Computed values

Formula & System & Functional & Remark & Nuclear quadrupole coupling constant C_Q of ⁷¹Ga [MHz] \\
\hline
a-In-Ga-O (cation ratio In:Ga = 1:2) & Ga atom (bonded to 4 O; 3.70 Å from the defect) at an O vacancy holding two H (charge 0; as two H on metals; the missing O was bonded to 3 Ga; nearest metals Ga at 1.9 Å, Ga at 2.3 Å, Ga at 2.7 Å, Ga at 3.0 Å and Ga at 3.3 Å) & LAK on r2SCAN geometries & such values missed their lab check; a learned potential made the glass; includes a lasting rearrangement of the glass & -14.0 \\